First-principles data

| crystal | system | theory | remark | result |
|---|---|---|---|---|
| (0001)-oriented hexagonal La2O3 with a hydroxylated surface carrying 10.0 OH sites per nm² | C atom (in C12H29N3Ta; bonded to 2 H, N and C; 2.4 Å above the adsorbate-free surface's top heavy atom; one of 3 alike) of the adsorbed product of the step O-H* + Ta(NtBu)(NEt2)3 → O-Ta(NtBu)(NEt2)2* + HNEt2, coverage 0.83 per nm² | r2SCAN on r2SCAN+rVV10 geometries | one of several forms of this termination; the surface is metastable, as it has a lower form; the product may have lower forms | Bader atomic charge q(C) in the electronic ground state 0.40 e; max–min spread in initial-state C 1s chemical shifts among like atoms 0.09 eV |
| bare GaN(10-10) | C atom (in CH3; bonded to 3 H, and to Ga of the surface) of reacted AlMe2Cl (split into CH3AlCl (on Ga and N) and CH3 (on Ga)), coverage 1.01 per nm² | r2SCAN on r2SCAN+rVV10 geometries | other products may be lower | Bader atomic charge q(C) in the electronic ground state -0.42 e; Bader charge of C with the core hole (hole charge included) -1.24 e; ΔN_Bader of the adsorbate (core-hole state minus ground state, overestimates charge transfer) 0.38 |
| bare (110)-oriented molybdenum surface | C atom (bonded to 2 H, N and C; C-N 1.47 Å, C-C 1.52 Å; one of 5 alike) of intact adsorbed Hf(NEt2)4, coverage 0.65 per nm² | r2SCAN on r2SCAN+rVV10 geometries | - | Bader atomic charge q(C) in the electronic ground state 0.28 e; Bader charge of C with the core hole (hole charge included) -0.77 e; ΔN_Bader of the adsorbate (core-hole state minus ground state, overestimates charge transfer) 0.59; max–min spread in initial-state C 1s chemical shifts among like atoms 0.43 eV |
| anatase TiO2(001) hydroxylated to 4.7 terminal OH groups/nm² | C atom (in C9H24N3Ti; bonded to 3 H and N; one of 3 alike) of the adsorbed product of the step O-H* + Ti(NEtMe)4 → O-Ti(NEtMe)3* + HNEtMe, coverage 0.78 per nm² | r2SCAN on r2SCAN+rVV10 geometries | the real surface's full reconstruction is left out; the product may have lower forms | Bader atomic charge q(C) in the electronic ground state 0.33 e; Bader charge of C with the core hole (hole charge included) -0.74 e; ΔN_Bader of the adsorbate (core-hole state minus ground state, overestimates charge transfer) 0.09; max–min spread in initial-state C 1s chemical shifts among like atoms 0.07 eV |